Formula  Case  Method  Remark  Initial-state Zn 1s binding-energy shift (relative to its element's mean in the defect-free film) [eV]  Initial-state Zn 1s binding-energy shift (relative to the same atom without the defect) [eV]
InGaZnO4 quenched into the amorphous state at 270 K ps⁻¹  Zn atom (bonded to 4 O; 3.94 Å from the defect) at an O vacancy (charge 0; the missing O was bonded to 1 In, 1 Ga and 2 Zn; nearest metals Ga at 1.7 Å, In at 1.8 Å, Zn at 2.5 Å, Zn at 2.6 Å and Ga at 3.4 Å)  r2SCAN  not checked against measurements; a learned potential made the glass; with the core hole its sign may differ  -0.14  0.08